DFT results

Compound	System	Method	Remark	Result
Σ9(221)[11̄0] STGB in CsCl-type NiAl with Cl substituted for Ni	1.35 solute atoms/nm²	r2SCAN + Landauer transport	this method missed its lab check on pure metals' clean boundaries; a lower structure may exist; may not be converged	added area-specific resistance vs. the undoped boundary 0.090 fΩ m²; AR 1.21 fΩ m²; mean electron reflection probability 56.1 %; Landauer conductance per unit cross-sectional area 0.4650 ×10¹⁵ S/m²
interstitial H at the (112)[1-10] symmetric tilt grain boundary in C11b MoSi2	2.44 solute atoms/nm²	r2SCAN + Landauer transport	this method missed its lab check on pure metals' clean boundaries; may not be converged; sensitive to the cell, as the crystal has few channels	added area-specific resistance vs. the undoped boundary -3.7 fΩ m²; AR 11.1 fΩ m²; mean electron reflection probability 59.0 %; Landauer conductance per unit cross-sectional area 0.05321 ×10¹⁵ S/m²
O atom occupying a grain-boundary interstice in hcp Ru, asymmetric 64° boundary, (8 9̄ 1 12)/(3 2 5̄ 1̄8)	number 1 of 159 candidate sites, most stable first, ranked by a machine-learned force field, solute areal density 0.8 nm⁻²	PBEsol + Landauer transport	the same calculation in r2SCAN missed its lab check on pure metals' clean boundaries	added area-specific resistance vs. the undoped boundary 0.009 fΩ m²; AR 0.701 fΩ m²; average reflection probability R for electrons incident from the (8 9̄ 1 12) grain 53.7 %; average reflection probability R for electrons incident from the (3 2 5̄ 1̄8) grain 55.5 %; Landauer conductance per unit cross-sectional area 0.7793 ×10¹⁵ S/m²
hydrogen at the asymmetric Σ75 (3 4̄ 0)/(2 1̄1 10) grain boundary with 52.2° misorientation in body-centered cubic molybdenum	energetically lowest configuration sampled, 1.34 solute atoms per square nanometre	r2SCAN + Landauer transport	this method missed its lab check on pure metals' clean boundaries	added area-specific resistance vs. the undoped boundary 0.012 fΩ m²; AR 0.957 fΩ m²; average reflection probability R for electrons incident from the (3 4̄ 0) grain 53.3 %; average reflection probability R for electrons incident from the (2 1̄1 10) grain 52.6 %; Landauer conductance per unit cross-sectional area 0.5538 ×10¹⁵ S/m²
O at the grain boundary of a Σ7 (321)[1̄11] symmetric tilt bicrystal of fcc Cu	interstitial dopant, areal concentration 4.18×10¹⁸ m⁻²	LAK + Landauer transport	the same calculation in r2SCAN missed its lab check on pure metals' clean boundaries; the solute changed the boundary's structure; may not be converged	added area-specific resistance vs. the undoped boundary 0.537 fΩ m²; AR 0.699 fΩ m²; mean electron reflection probability 44.4 %; Landauer conductance per unit cross-sectional area 0.6343 ×10¹⁵ S/m²
Si substituting for Al at the Σ11 (113)[1-10] symmetric tilt grain boundary in L12 Al3Sc	0.9 solute atoms/nm²	LAK + Landauer transport	the same calculation in r2SCAN missed its lab check on pure metals' clean boundaries; may not be converged	added area-specific resistance vs. the undoped boundary -0.020 fΩ m²; AR 1.76 fΩ m²; mean electron reflection probability 50.1 %; Landauer conductance per unit cross-sectional area 0.2848 ×10¹⁵ S/m²
S at the Σ9 symmetric tilt GB in fcc Ir with boundary plane (221) and tilt axis [11̄0]	Ir-site substitution, solute areal density 2.25 nm⁻²	PBEsol + Landauer transport	the same calculation in r2SCAN missed its lab check on pure metals' clean boundaries; may not be converged	added area-specific resistance vs. the undoped boundary 0.068 fΩ m²; AR 0.678 fΩ m²; mean electron reflection probability 57.3 %; Landauer conductance per unit cross-sectional area 0.8445 ×10¹⁵ S/m²
interstitial C at the asymmetric 35.4° grain boundary (1 -4 1)/(-11 -4 5) (Σ27) in fcc Rh	site ranked 2 of 129 from the most stable by a learned potential, 1.09 solute atoms per nm²	PBEsol + Landauer transport	the same calculation in r2SCAN missed its lab check on pure metals' clean boundaries	added area-specific resistance vs. the undoped boundary 0.008 fΩ m²; AR 0.464 fΩ m²; average reflection probability R for electrons incident from the (1 4̄ 1) grain 52.2 %; average reflection probability R for electrons incident from the (1̄1 4̄ 5) grain 51.8 %; Landauer conductance per unit cross-sectional area 1.122 ×10¹⁵ S/m²
interstitial carbon impurity at the (011) twin plane of NiSi (MnP prototype)	3.01 solute atoms/nm²	PBEsol + Landauer transport	the same calculation in r2SCAN missed its lab check on pure metals' clean boundaries; may not be converged	added area-specific resistance vs. the undoped boundary 0.020 fΩ m²; AR 1.80 fΩ m²; mean electron reflection probability 50.7 %; Landauer conductance per unit cross-sectional area 0.2812 ×10¹⁵ S/m²
Cl substituting for Si at the (131) twin boundary in C54 TiSi₂	solute coverage 2.74 nm⁻², axes a < b < c	PBEsol + Landauer transport	the same calculation in r2SCAN missed its lab check on pure metals' clean boundaries; may not be converged	added area-specific resistance vs. the undoped boundary -0.060 fΩ m²; AR 1.86 fΩ m²; mean electron reflection probability 53.6 %; Landauer conductance per unit cross-sectional area 0.2889 ×10¹⁵ S/m²
Ru substituting for Al at the (101)[010] symmetric tilt grain boundary in θ-CuAl₂	1.08 solute atoms/nm²	PBEsol + Landauer transport	the same calculation in r2SCAN missed its lab check on pure metals' clean boundaries; a lower structure of the clean boundary exists; may not be converged	added area-specific resistance vs. the undoped boundary 0.093 fΩ m²; AR 0.730 fΩ m²; mean electron reflection probability 42.5 %; Landauer conductance per unit cross-sectional area 0.5818 ×10¹⁵ S/m²
Cu substituting for Al at the Σ3 (112)[1-10] symmetric tilt grain boundary in CsCl-type RuAl	4.59 solute atoms per nm²	r2SCAN + Landauer transport	this method missed its lab check on pure metals' clean boundaries; a lower, rearranged form isn't counted; may not be converged	added area-specific resistance vs. the undoped boundary 0.352 fΩ m²; AR 1.01 fΩ m²; mean electron reflection probability 57.9 %; Landauer conductance per unit cross-sectional area 0.5750 ×10¹⁵ S/m²